Calculated properties

Q: What does rev-vdW-DF2 give for H in place of one Rh atom 2.2 Å below the Rh(111) surface (H sits at the side of the vacancy, whose formation is included)?
A: The perpendicular height of hydrogen measured from the outermost atoms of the clean surface is -1.00 Å, the displacement Δr of H from its nominal lattice site is 1.15 Å, the H–Rh nearest-neighbour distance is 1.81 Å, the Bader effective charge of H is -0.04 e and the greatest distance moved by a host atom is 0.08 Å.

Task: estimate the rev-vdW-DF2 result for the transition state for diffusion of H into the Si-terminated C54-TiSi2(111) surface (axes a < b < c, the most weakly bound atom of an adsorbed layer of 10.3 H atoms/nm² (7 per cell), with the others left on the surface, between its most stable site up to 2.15 Å deep and that 2.15 to 4.3 Å deep) (remark: the clean surface is partly reconstructed; the layer reconstructs the surface, and other reconstructions may be lower).
Answer: perpendicular height of hydrogen measured from the outermost atoms of the clean surface -3.50 Å, H–Si nearest-neighbour distance 1.70 Å, H–Ti nearest-neighbour distance 1.78 Å, shortest distance from this hydrogen atom to another hydrogen atom of the layer 4.40 Å and Bader effective charge of H -0.62 e